First-principles data

According to r2SCAN+rVV10, CuO4ScZn2 (space group #164) has a bulk elastic modulus of 154 GPa. According to DFT (r2SCAN), Al4Ca2NiSi2 (space group #139) has a bulk elastic modulus of 76 GPa. At the DFT (r2SCAN) level, Ba3NaS3Si (space group #217) shows a bulk elastic modulus of 36 GPa. According to DFT (r2SCAN), Mg3N4W (space group #217) has a bulk elastic modulus of 182 GPa. At the DFT (r2SCAN) level, AlHf2O7Y (space group #63) shows a bulk elastic modulus of 224 GPa. According to DFT (r2SCAN), Ge4LaNi9 (space group #140) has a bulk elastic modulus of 173 GPa. According to DFT (r2SCAN), Ni7Cu4Al (space group Pmmm) has a bulk elastic modulus of 196 GPa. At the r2SCAN+rVV10 level, stannite Cu2HgS4Sn shows a bulk elastic modulus of 75 GPa. According to r2SCAN+U, Fe5MgO24V6 (space group #1) has a bulk elastic modulus of 89 GPa. According to DFT (r2SCAN), O5SSn (space group #15) has a bulk elastic modulus of 67 GPa. According to r2SCAN+U, BiFeO4 (space group #109) has a bulk elastic modulus of 169 GPa. According to DFT (r2SCAN), O7Ru2Tl2 pyrochlore has a bulk elastic modulus of 170 GPa. At the DFT (r2SCAN) level, KSbO3-type potassium bismuthate shows a bulk elastic modulus of 65 GPa. According to DFT (r2SCAN), tripotassium hexafluorocuprate (space group #206) has a bulk elastic modulus of 37 GPa. According to DFT (r2SCAN), Ba2Cu5Si2 (space group #12) has a bulk elastic modulus of 57 GPa. According to DFT (r2SCAN), BiGa2S4 (space group #126) has a bulk elastic modulus of 25 GPa. At the DFT (r2SCAN) level, IrTaW2 (space group #129) shows a bulk elastic modulus of 278 GPa. At the DFT (r2SCAN) level, Au2CuZn (space group #225) shows a bulk elastic modulus of 148 GPa. According to DFT (r2SCAN), Fe2Co4Pt9Al (space group P4/mmm) has a bulk elastic modulus of 222 GPa. According to DFT (r2SCAN), Mg15Ti16RuO48 (space group R3) has a bulk elastic modulus of 176 GPa. At the r2SCAN+rVV10 level, AlSb2 (space group #36) shows a bulk elastic modulus of 34 GPa. According to r2SCAN+rVV10, Mg2SeTe (space group #122) has a bulk elastic modulus of 44 GPa. At the r2SCAN+rVV10 level, sulfur(VI) oxide (space group #167) shows a bulk elastic modulus of 211 GPa. According to DFT (PBEsol), Hf10Ta6C15 (space group Im-3m) has a bulk elastic modulus of 271 GPa.